First-principles data

Calculations on Zr3Pt4Sb4 (space group P-43m) with r²SCAN yield a net magnetic moment of 0.0 μB/atom. With r²SCAN, we obtain for MgB$_{12}$H$_{10}$ (space group #74) a net magnetic moment of 0.0 μB/atom. With r²SCAN+rVV10, we obtain for BiRhRuO6 (space group P21/c) (remark: the magnetic order is undecided) a net magnetic moment of 0.1 μB/atom. With r²SCAN+rVV10, we obtain for Cu$_2$GeTe$_3$ (copper germanium telluride) (space group #44) a net magnetic moment of 0.0 μB/atom. Calculations on GeTaSe$_4$ (space group #4) with r²SCAN+rVV10 yield a net magnetic moment of 0.0 μB/atom. With r²SCAN+rVV10, we obtain for AgC2Sb (space group Immm) a net magnetic moment of 0.0 μB/atom. With r²SCAN, we obtain for FeNi$_4$Sn$_4$ (space group #194) a net magnetic moment of 0.0 μB/atom. Calculations on In$_5$C$_3$ (space group #5) with r²SCAN yield a net magnetic moment of 0.0 μB/atom. Calculations on Th$_2$MoOs$_3$ (space group #166) with r²SCAN yield a net magnetic moment of 0.0 μB/atom. With r²SCAN, we obtain for BaMn$_2$O$_6$ (space group #123) a net magnetic moment of 0.0 μB/atom. Calculations on Rh$_2$Pt$_3$Zn$_3$ (space group #10) with r²SCAN yield a net magnetic moment of 0.0 μB/atom. With r²SCAN, we obtain for NbVCo (space group #74) a net magnetic moment of 0.0 μB/atom. With r²SCAN+U, we obtain for Cs$_{45}$Ti$_3$O$_{28}$ (space group #146) (remark: the magnetic order is undecided) a net magnetic moment of 0.0 μB/atom. With r²SCAN, we obtain for FeAl$_2$ (space group #227) a net magnetic moment of 0.0 μB/atom. Calculations on Co$_2$B$_2$O$_3$Se$_3$ (space group #1) with r²SCAN+rVV10 yield a net magnetic moment of 0.0 μB/atom. Calculations on BiNbO4 (space group C2) with SCAN yield a net magnetic moment of 0.0 μB/atom.